First-principles data

1. tantalum disilicide (I4/mmm, #139): DFT-r2SCAN calculated density 9.05 g/cm3, energy of cohesion 6.14 eV per atom, density of states at the Fermi level 0.259 per eV per atom; vs expt.: TaSi2 (P6222): density = 9.2 g/cm³
2. BiAs3O9 (Cc, #9): DFT-r2SCAN calculated density 4.50 g/cm3, energy relative to competing phases 45 meV atom⁻¹, energy of cohesion 4.07 eV per atom
3. La3Cu5 (R-3m, #166): DFT-r2SCAN calculated density 6.88 g/cm3, energy relative to competing phases 8 meV atom⁻¹, energy of cohesion 4.09 eV per atom, density of states at the Fermi level 0.66 per eV per atom
4. Ti7In2B12 (Immm, #71): DFT-PBEsol calculated density 5.37 g/cm3, energy relative to competing phases 56 meV atom⁻¹, density of states at the Fermi level 0.20 per eV per atom
5. NaLiF2 (Pnma): DFT-r2SCAN calculated density 2.75 g/cm3, energy relative to competing phases 39 meV atom⁻¹, energy of cohesion 4.12 eV per atom
6. TiMoC2 (P63/mmc): DFT-r2SCAN calculated density 6.87 g/cm3, energy relative to competing phases 10 meV atom⁻¹, energy of cohesion 7.00 eV per atom, density of states at the Fermi level 0.18 per eV per atom
7. magnesium tin nitride (R-3m, #166): r2SCAN+rVV10 calculated density 6.38 g/cm3, energy relative to competing phases 38 meV atom⁻¹, energy of cohesion 4.24 eV per atom
8. KBa7Bi3Te3 (R3, #146): r2SCAN+rVV10 calculated density 5.75 g/cm3, energy relative to competing phases 19 meV atom⁻¹, energy of cohesion 3.79 eV per atom